First-principles data

- chalcopyrite AISe, Na_Ag, 1/8 substitution: r2SCAN+D3(BJ) substitution energy -1.8 eV
- W3Mo2 (Fmmm): r2SCAN+rVV10 density of states within about 0.2 eV of the Fermi level 0.468 states/eV per atom
- CoGeMn (P63/mmc), Ir_Ge, 1/12 substitution: DFT-PBEsol substitution energy 1.0 eV
- Al2Fe8Si (C2/m), (100) slab, film 15.0 angstroms in thickness: N12 magnetic moment 1.3 μB per atom
- ordered Ge0.5Si2.5C (P3m1), (11-20) slab, film 6.7 angstroms in thickness: DFT-PBEsol calculated band gap 0.0 eV
- Cu2SnTe3 (Cm), Pt_Sn, 1/5 substitution: r2SCAN+SOC density of states within about 0.4 eV of the Fermi level 0.309 states/eV per atom
- K2Sb2STe2Se (P1): DFT-r2SCAN hole mass (harmonic mean over directions) 0.996 m_e, energy of mixing from K2Sb2SSe3 and K2Sb2STe3 in the P1 structure 14.13 meV/atom
- Au4GaSc2Zn (R-3m), (11-20) slab, film 4.6 angstroms in thickness: DFT-PBEsol density of states within about 0.2 eV of the Fermi level 0.582 states/eV per atom
- Fe5Ir7 (Cmmm): AM05 (remark: not the ground state) density of states within about 0.4 eV of the Fermi level 1.262 states/eV per atom, spin polarisation near the Fermi level -3.45 %, largest spin moment on one atom 2.405 μB
- LaSb6Y5 (C2/m), (010) slab, film 19.6 angstroms in thickness: DFT (LDA) work function 4.3 eV
- ordered In0.1Ga0.1Al0.8As0.4Sb0.6 (Pm): WC (remark: doubtful: it includes the strain energy of another functional's geometry) energy of mixing from InAl4As2Sb3 and GaAl4As2Sb3 in the R3m structure 0.489 meV/atom
- GaI2 (digallium tetraiodide) (C2), (100) slab, film 12.4 angstroms in thickness: rMS-RPBEl electron affinity 3.7 eV
- NbW4CN4 (P3m1), As substituting for N (site 2 of 4), 1 in 16: optPBE-vdW (remark: doubtful: it includes the strain energy of another functional's geometry) substitution energy 3.0 eV
- Br5InK4 (I4/m): DFT-r2SCAN formation energy -1.8 eV per atom
- Heusler Co2GaMn, Ru_Co, 1/16 substitution: DFT-r2SCAN (remark: doubtful) density of states within about 0.4 eV of the Fermi level 0.715 states/eV per atom, spin polarisation near the Fermi level 18.09 %, net spin moment of the cell 33.76 μB, largest spin moment on one atom 3.019 μB
- AlC3HfTi5 (R3m), Ti_i^0, 40-atom host supercell, chemical potentials taken from the elemental phases: DFT-PBEsol formation energy 3.8 eV
- ordered Nb2W2.5Mo0.5 (P4/mmm), (110) slab, film 9.0 angstroms in thickness: DFT-HSE06 (remark: doubtful) density of states within about 0.2 eV of the Fermi level 0.550 states/eV per atom
- Ba2ZnAsSb (P21/m), (100) surface, 14.9 Å film: DFT (LDA) calculated band gap 0.3 eV
- Co4NiPd (P-6m2), (11-20) slab, film 3.8 angstroms in thickness: DFT-PBEsol mean distance to the nearest neighbour 2.340 Å, distance between the film's outermost nuclei 2.858 Å, shortest distance between two atoms 2.245 Å
- marrite (AgAsPbS3), (001) slab, film 10.9 angstroms in thickness: rev-vdW-DF2 ionization energy 5.6 eV
- CaIr2Zr (P4/mmm), Ca_Zr^0, 32-atom host supercell, chemical potentials taken from the elemental phases: r2SCAN+SOC formation energy 2.3 eV
- L12 Pt3Ti, Cd_Ti, 1/8 substitution: DFT (LDA) (remark: doubtful) density of states within about 0.4 eV of the Fermi level 0.475 states/eV per atom
- Cu2CdO4 (I41/a), Hg substituting for Cd, 1 in 4: r2SCAN+SOC substitution energy 2.2 eV
- SSe3SnTa (Pm), nanosheet, 1 ML: PET-OMAD-S (machine-learned potential) (remark: doubtful: it includes the strain energy of another functional's geometry) formation energy -0.6 eV per atom
- Au3Sb2 (R-3m): DFT-r2SCAN density of states within about 0.4 eV of the Fermi level 0.427 states/eV per atom
- Al9Hf2Sc (P4/mmm), Pb_Al (site 4 of 4), 1/36 substitution: DFT-r2SCAN lattice constant a 4.089 Å, lattice constant c 12.26 Å, mean distance from the doped site to its 12 nearest neighbours 2.977 Å, change in volume per atom 1.493 %
- MgS4ScTi (Imma): DFT-PBEsol density of states within about 0.4 eV of the Fermi level 0.481 states/eV per atom, spin polarisation near the Fermi level 43.10 %, largest spin moment on one atom 0.550 μB
- Ag2CuPS4 (I-4), (100) slab, film 8.3 angstroms in thickness: DFT-HSE06 calculated smallest direct gap 2.570 eV
- chalcopyrite zinc germanium diarsenide: DFT-PBEsol elastic constant C44 52.10 GPa, Poisson's ratio (Hill average) 0.256, longitudinal speed of sound in a polycrystal 4.780 km/s, transverse speed of sound in a polycrystal 2.739 km/s, elastic Debye temperature 321.2 K; vs measured: transverse speed of sound 2.73 km/s, Debye temperature 263 K (from elastic constants)
- In (indium metal) (P63/m), (10-10) slab, film 10.1 angstroms in thickness: PET-OMat-S (machine-learned potential) surface energy 0.3 J/m²; vs measured: In (I4/mmm): mean surface energy 0.63 J/m² (generally measured just below melting point)
- Fe2Co (P-3m1): r2SCAN+rVV10 density of states within about 0.2 eV of the Fermi level 0.346 states/eV per atom, spin polarisation near the Fermi level -24.81 %, largest spin moment on one atom 2.947 μB
- BaMg, slab model of the (101) surface, about 12 Å thick, with lanthanum in place of the outermost barium: HSEsol+SOC work function 3.3 eV